Calculated properties

According to r2SCAN+U, BaLaMnF$_{7}$ (P2$_{1}$/c) has a crystal density of 5.19 g/cm3 and a decomposition energy ΔE$_{d}$ (compound minus competing phases) of 19 meV atom⁻¹. According to r²SCAN, TlCu$_{3}$Ti$_{2}$S$_{5}$ (Cmcm) has a net magnetization of 0.00 μB/atom. According to r²SCAN, a (211)-oriented surface of SiI$_{4}$ (tetraiodosilane) (I$\bar{4}$2m) has a surface energy γ of 0.03 J m-2. At the r2SCAN+rVV10 level, HfSnWSe$_{6}$ (P$\bar{1}$) shows a net magnetization of 0.00 μB/atom. According to HSE06, La$_{5}$Cr$_{5}$O$_{14}$ (C2/c) has a calculated band gap E$_{g}$ of 2.74 eV. At the r²SCAN level, bonattite (CuSO$_{4}$·3H$_{2}$O) (remark: the magnetic order is undecided) shows a net magnetization of 0.07 μB/atom. At the r²SCAN level, V$_{2}$CrNi (Ama2) shows a largest local moment of 1.88 μB, a μ_0M_s of 0.17 T and an absolute DOS spin polarization at E$_{F}$ of 3 %. According to r2SCAN+U, CoCrZrO$_{5}$ (P$\bar{1}$) has a net magnetization of 0.12 μB/atom. At the r²SCAN level, Ge$_{3}$WN$_{6}$ (P3m1) shows a crystal density of 6.82 g/cm3, a decomposition energy ΔE$_{d}$ (compound minus competing phases) of 5 meV atom⁻¹ and a crystal binding energy relative to isolated atoms of 5.08 eV per atom. At the r2SCAN+U level, NiGaO$_{3}$ (R3) shows a crystal density of 6.24 g/cm3 and a decomposition energy ΔE$_{d}$ (compound minus competing phases) of 121 meV atom⁻¹. At the r2SCAN+U+rVV10 level, Cs$_{2}$CuFeCl$_{6}$ (I4/mmm) shows a largest local moment of 3.51 μB, a μ_0M_s of 0.14 T and a ferromagnetic stabilization energy relative to the lowest competing magnetic order of 2 meV per magnetic atom. At the r²SCAN level, Ca$_{3}$Ru$_{4}$Ge$_{4}$ (I$\bar{4}$3m) shows a crystal density of 6.27 g/cm3, a decomposition energy ΔE$_{d}$ (compound minus competing phases) of 24 meV atom⁻¹, a crystal binding energy relative to isolated atoms of 4.83 eV per atom and a density of states at the Fermi level of 0.35 per eV per atom. At the r²SCAN level, VCuSi$_{2}$ (Pmma) shows an atomic volume of 12.5 Å^3/atom. According to r²SCAN, Ta$_{2}$VN$_{5}$ (Cmcm) has an atomic volume of 12.2 Å^3/atom. At the r²SCAN level, NbMn$_{4}$Si$_{2}$ (P4$_{2}$/mnm) shows a largest local moment of 2.61 μB, a μ_0M_s of 0.00 T, an absolute DOS spin polarization at E$_{F}$ of 0.00 % and a ferromagnetic stabilization energy relative to the lowest competing magnetic order of -203 meV per magnetic atom. According to r²SCAN, a (10$\bar{1}$1)-oriented surface of AlB2-type ThNi$_{2}$ (no spin) has a work function of 3.30 eV.